compound & space group & case & functional & remark & result \\
\hline
TaAs & P63/mmc & - & r²SCAN+rVV10 & - & N(E) within ~0.2 eV of E$_{F}$ 0.304 states/eV per atom \\
MoTa$_{2}$C$_{3}$ & I4/mmm & -2% uniaxial strain along [100] & DFT (PBE) & - & N(E) within ~0.2 eV of E$_{F}$ 0.378 states/eV per atom; elastic strain energy 6.722 meV atom⁻¹; uniaxial stress (tension positive) -9.928 GPa \\
SnZrTe$_{4}$ & - & nanosheet & DFT (PBE) & - & N(E) within ~0.2 eV of E$_{F}$ 0.308 states/eV per atom \\
SnSi$_{4}$Ge$_{5}$ & R3m & +1% biaxial strain in the (0001) plane & AM05 & - & N(E) within ~0.2 eV of E$_{F}$ 0.037 states/eV per atom \\
ReWS$_{3}$Se & - & nanosheet, -3% uniaxial strain in its plane, at right angles to a shortest lattice vector & rev-vdW-DF2 & - & N(E) within ~0.2 eV of E$_{F}$ 0.607 states/eV per atom \\
NiPt$_{3}$Ge$_{2}$Si$_{2}$ & Pm & - & DFT (PBE) & - & N(E) within ~0.2 eV of E$_{F}$ 0.290 states/eV per atom \\
calcium copper oxychloride (Ca$_{2}$CuO$_{2}$Cl$_{2}$) & I4/mmm & - & DFT-LDA & - & N(E) within ~0.2 eV of E$_{F}$ 0.117 states/eV per atom \\
Ni$_{2}$Co$_{2}$As$_{3}$P & Pmm2 & at 15 GPa & DFT (PBE) & - & N(E) within ~0.2 eV of E$_{F}$ 0.557 states/eV per atom \\
NiAgAl2 & R3m & - & DFT (PBE) & doubtful & N(E) within ~0.2 eV of E$_{F}$ 0.448 states/eV per atom \\
Pt3PdSi4 & Pm & +1.5% biaxial strain in the (010) plane & DFT (PBE) & - & N(E) within ~0.2 eV of E$_{F}$ 0.246 states/eV per atom; elastic strain energy 4.027 meV atom⁻¹; mean biaxial stress (tension positive) 2.766 GPa \\
Cr$_{2}$CN & P$\bar{6}$m2 & -1.5% uniaxial strain along [0001] & DFT (PBE) & - & N(E) within ~0.2 eV of E$_{F}$ 0.488 states/eV per atom; elastic strain energy 4.536 meV atom⁻¹; uniaxial stress (tension positive) -11.47 GPa \\
tantalum disilicide (TaSi$_{2}$) & I4/mmm & - & r2SCAN meta-GGA & - & N(E) within ~0.2 eV of E$_{F}$ 0.264 states/eV per atom \\
Nb$_{2}$S$_{5}$ & I4/mmm & - & DFT (PBEsol) & - & N(E) within ~0.2 eV of E$_{F}$ 0.444 states/eV per atom \\
VNbSiGe & Pmm2 & at 10 GPa & LAK & - & N(E) within ~0.2 eV of E$_{F}$ 0.384 states/eV per atom \\
VHfS$_{4}$ & - & nanosheet, -1.6% uniaxial strain in its plane, at right angles to a shortest lattice vector & DFT (PBE) & - & N(E) within ~0.2 eV of E$_{F}$ 0.471 states/eV per atom; spin polarisation in the vicinity of the Fermi level 92.14 %; highest spin magnetic moment among all atomic sites 1.054 Bohr magnetons; elastic strain energy 2.077 meV atom⁻¹; σ$_{2D}$ (uniaxial, tensile positive) -1.180 N/m \\
AgAu & R$\bar{3}$m & - & DFT (PBEsol) & - & N(E) within ~0.2 eV of E$_{F}$ 0.287 states/eV per atom; mean magnitude of the group velocity on the Fermi surface 13.12 10⁵ m/s \\
ZrHfSe$_{4}$ & R$\bar{3}$m & - & LAK & - & N(E) within ~0.2 eV of E$_{F}$ 0.221 states/eV per atom \\
WTiHfN$_{3}$ & P3m1 & - & r2SCAN meta-GGA & - & N(E) within ~0.2 eV of E$_{F}$ 0.475 states/eV per atom \\
Al$_{2}$PtIr & P4/mmm & +1% biaxial strain in the (001) plane & revTPSS & - & N(E) within ~0.2 eV of E$_{F}$ 0.254 states/eV per atom; mean magnitude of the group velocity on the Fermi surface 8.101 10⁵ m/s \\
Hg₄SeSTe₂ & No. 123 & at the lattice parameters of Pb₄SeSTe₂ & DFT (PBEsol) & - & N(E) within ~0.2 eV of E$_{F}$ 0.711 states/eV per atom \\
Al$_{4}$Ni$_{2}$CoTi & Pm & on the lattice of TiCoNi2Si4 & DFT (PBEsol) & - & N(E) within ~0.2 eV of E$_{F}$ 0.571 states/eV per atom \\
In$_{3}$Au$_{3}$N$_{2}$Sb$_{2}$ & P4mm & at 0.5 GPa & DFT (PBEsol) & - & N(E) within ~0.2 eV of E$_{F}$ 0.414 states/eV per atom \\
InAg$_{2}$La & Fm$\bar{3}$m & -1.5% biaxial strain in the (110) plane & DFT-LDA & - & N(E) within ~0.2 eV of E$_{F}$ 0.424 states/eV per atom; mean magnitude of the group velocity on the Fermi surface 5.946 10⁵ m/s \\
SnWSe$_{4}$ & P$\bar{6}$m2 & - & LAK & - & N(E) within ~0.2 eV of E$_{F}$ 0.215 states/eV per atom \\
TiHf$_{2}$N$_{3}$ & P$\bar{3}$m1 & - & r2SCAN meta-GGA & - & N(E) within ~0.2 eV of E$_{F}$ 0.328 states/eV per atom \\
In$_{4}$NPAs$_{2}$ & R3m & - & LAK & - & N(E) within ~0.2 eV of E$_{F}$ 0.076 states/eV per atom \\
NbTiSi$_{4}$ & F222 & -1.5% biaxial strain in the (001) plane & DFT (PBEsol) & - & N(E) within ~0.2 eV of E$_{F}$ 0.264 states/eV per atom; elastic strain energy 8.031 meV atom⁻¹; mean biaxial stress (tension positive) -6.034 GPa \\
Pb$_{2}$Ni$_{3}$Se$_{2}$ shandite & - & +1.5% biaxial strain in the (10-10) plane & DFT (PBEsol) & - & N(E) within ~0.2 eV of E$_{F}$ 0.551 states/eV per atom; elastic strain energy 2.246 meV atom⁻¹; mean biaxial stress (tension positive) 1.340 GPa \\
AsGa$_{2}$AlN$_{4}$ & P$\bar{4}$2m & - & revTPSS & - & N(E) within ~0.2 eV of E$_{F}$ 0.181 states/eV per atom \\
manganese phosphide (MnP) & Pnma & - & r2SCAN meta-GGA & doubtful: a missing or small moment may come from starting with too little spin, or none & N(E) within ~0.2 eV of E$_{F}$ 0.993 states/eV per atom \\
Ba2AsTaO6 & P4/mmm & - & r2SCAN meta-GGA & - & N(E) within ~0.2 eV of E$_{F}$ 0.049 states/eV per atom \\
Nb3Sn & Pm-3m & -0.5% biaxial strain in the (111) plane & PW91 & - & N(E) within ~0.2 eV of E$_{F}$ 1.033 states/eV per atom; elastic strain energy 0.738 meV atom⁻¹; mean biaxial stress (tension positive) -1.485 GPa \\